Calculated properties

At the HSE06 level, an O vacancy with extra NH, near the a-Al$_{2}$O$_{3}$/a-InGaZnO$_{4}$ interface (6.4 Å into the a-InGaZnO$_{4}$ from interface 1) (remark: one site in one model; the passivant doesn't stay bonded at the defect) shows a total spin magnetization in charge state +2 of 0.00 μB. At the HSE06 level, an O vacancy near the interface of SiO2 on Si(001) under 1.5% biaxial tension (a-SiO$_{2}$ side, 2.7 Å from interface 1, site with 2 Si nearest neighbors) (remark: one site in one model) shows a total spin magnetization in charge state +1 of 1 μB, a closest Si–Si distance across the vacancy at charge +1 of 4.85 angstrom and a largest Hirshfeld atomic magnetic moment, on Si, in charge state +1 of 0.43 μB. According to HSE06, a complex of added hydrogen and a trivalent silicon center (back-bonded to three C) near the interface in SiO$_{2}$-covered 4H-SiC(11$\bar{2}$0) (d = 0.8 Å into 4H-SiC from interface 1) (remark: one site in one model) has a total spin magnetization in charge state +1 of 1 μB and a largest Hirshfeld atomic magnetic moment, on C, in charge state +1 of 0.24 μB. According to HSE06, substitutional Sn on an Ga site with added H near the amorphous SiO$_{2}$/amorphous InGaZnO$_{4}$ interface (6.3 Å into the a-InGaZnO$_{4}$ from interface 1) (remark: one site in one model) has a total spin magnetization in charge state +2 of 0.00 μB. At the HSE06 level, a Si dangling bond (backed by two Si and one Ge) with added H near the interface of SiO2 on Si0.75Ge0.25(110) strained to Si (0.9 Å into the Si0.75Ge0.25 from interface 2) (remark: one site in one model) shows a total spin magnetization in charge state 0 of 0.00 μB. At the HSE06 level, interstitial H near the interface of amorphous Al2O3 on amorphous In3GaZn2O8 (5.3 Å into the amorphous In3GaZn2O8 from interface 1, bonded to 1 O at charge +1, bonded to 1 In + 1 Zn at charge -1) (remark: one site in one model) shows a total spin magnetization in charge state -1 of 0.00 μB, a nearest-neighbour distance of the H atom (H–Zn), q = -1 of 1.743 angstrom and an IAO-based partial atomic charge on H at total charge -1 of -0.38 e. At the HSE06 level, H interstitial near the amorphous HfO$_{2}$/amorphous SiO$_{2}$ interface (on the a-SiO$_{2}$ side, 0.4 Å from interface 2, bonds: 1 O at charge +1, 1 Si at charge -1) (remark: one site in one model) shows a total spin magnetization in charge state +1 of 0.00 μB, a nearest-neighbour distance of the H atom (H–O), q = +1 of 1.007 angstrom and an IAO-based partial atomic charge on H at total charge +1 of 0.39 e. At the HSE06 level, a vacancy of Mo in free-standing monolayer 2H-MoSe2 (remark: may be a broken-symmetry spin state; such sites, shapes and spins missed their lab check) shows a total spin magnetization for charge state -2 of 0.0 μB. According to HSE06, Br_Se in free-standing monolayer 1T-HfSe$_{2}$ (remark: such sites, shapes and spins missed their lab check) has a total spin magnetization for charge state +1 of 0.0 μB, a nearest-neighbor Br–Hf distance in charge state +1 of 2.86 angstrom and a Bader charge of the Br atom in charge state +1 of -0.68 e. At the HSE06 level, H interstitial near the amorphous Al$_{2}$O$_{3}$/amorphous InGaZn$_{4}$O$_{7}$ interface (on the a-InGaZn$_{4}$O$_{7}$ side, 1.7 Å from interface 2, bonds: 1 O at charge +1, 2 Zn at charge -1) (remark: one site in one model; its depth differs with its charge) shows a total spin magnetization in charge state +1 of 0.00 μB, a nearest-neighbour distance of the H atom (H–O), q = +1 of 0.963 angstrom and an IAO-based partial atomic charge on H at total charge +1 of 0.38 e. At the HSE06 level, interstitial H near SiO$_{2}$-covered polar faces of GaN (a-SiO$_{2}$/GaN(000$\bar{1}$) (N face) interface 2, 2.4 Å into the a-SiO$_{2}$, 1 O bonded at q = +1, 1 Ga bonded at q = -1) (remark: one site in one model) shows a total spin magnetization in charge state +1 of 0.00 μB, a nearest-neighbour distance of the H atom (H–O), q = +1 of 1.033 angstrom and an IAO-based partial atomic charge on H at total charge +1 of 0.40 e. At the HSE06 level, N_Te adjacent to V_Te in the same Te plane, free-standing 2H-MoTe$_{2}$ single layer (remark: such sites, shapes and spins missed their lab check) shows a total spin magnetization for charge state -1 of 0.0 μB, a nearest-neighbor N–Mo distance in charge state -1 of 1.91 angstrom, a Bader charge of the N atom in charge state -1 of -1.24 e, a nearest-neighbor N–Mo distance in charge state -2 of 1.96 angstrom and a Bader charge of the N atom in charge state -2 of -1.25 e. According to HSE06, S-site Bi in free-standing 2H-WS$_{2}$ single layer (remark: such sites, shapes and spins missed their lab check) has a total spin magnetization for charge state -1 of 0.0 μB, a nearest-neighbor Bi–W distance in charge state -1 of 2.83 angstrom and a Bader charge of the Bi atom in charge state -1 of 0.16 e. According to HSE06+D3(BJ), an O vacancy near the interface of amorphous HfO$_{2}$ on monolayer WS$_{2}$ (a-HfO$_{2}$ side, 5.2 Å from interface 1, site with 4 Hf nearest neighbors) (remark: one site in one model) has a total spin magnetization in charge state +2 of 0.00 μB and a closest Hf–Hf distance across the vacancy at charge +2 of 3.55 angstrom. At the HSE06 level, O on Se's site in free-standing monolayer WSe2 (2H) under 2% biaxial tension (remark: such sites, shapes and spins missed their lab check) shows a total spin magnetization for charge state 0 of 0.0 μB, a nearest-neighbor O–W distance in charge state 0 of 2.07 angstrom and a Bader charge of the O atom in charge state 0 of -1.17 e. At the HSE06 level, a Si dangling bond (backed by three N) with P in place of the Si near the interface of Si3N4 on the polar faces of GaN (1.0 Å into amorphous Si$_{3}$N$_{4}$ from interface 2 (N face, (000$\bar{1}$), of GaN)) (remark: one site in one model) shows a total spin magnetization in charge state 0 of 0.00 μB, a nearest-neighbour distance of the P atom (P–N), q = 0 of 1.743 angstrom and an IAO-based partial atomic charge on P at total charge 0 of 0.99 e.